* Mn4Al11 in P-1, Ge-on-Al substitution (site 3 of 6), 1-in-22 replacement: r²SCAN (remark: doubtful: the moment doesn't fit the electron count, so bands are partly filled on this k-mesh) net spin moment of the cell 3.246 μB, largest spin moment on one atom 2.319 μB
* xenotime yttrium phosphate in I4_1/amd, neutral missing Y atom, 36-atom simulation cell: PBEsol net spin moment of the cell 3 μB, largest spin moment on one atom 0.265 μB
* MgPbSn2O6 in R3, N-on-O substitution (3-fold site), 1-in-18 replacement: PBEsol net spin moment of the cell 1 μB, largest spin moment on one atom 0.369 μB
* PbAl2SnO6 in R3, neutral missing Al atom (site 2 of 2), 40-atom simulation cell: r²SCAN net spin moment of the cell 1 μB, largest spin moment on one atom 0.080 μB
* nickel orthosilicate spinel, neutral Si-on-Ni antisite defect, 28-atom simulation cell: PBE net spin moment of the cell 12 μB, largest spin moment on one atom 1.504 μB
* Sr2CaO3 in P-3m1, N-on-O substitution (next to 3 Ca and 3 Sr), -2.4% (0001) biaxial strain ({111} of the parent cubic lattice), 8.33% N-doped: PBE net spin moment of the cell 0.999 μB
* Zn2HfO4 in I4_1/amd, P-on-O substitution, 1-in-16 replacement: r²SCAN (remark: doubtful) net spin moment of the cell 0.334 μB, largest spin moment on one atom 0.103 μB
* Y2TeO6 in R-3, neutral missing Y atom, 36-atom simulation cell: PBEsol net spin moment of the cell 3 μB, largest spin moment on one atom 0.474 μB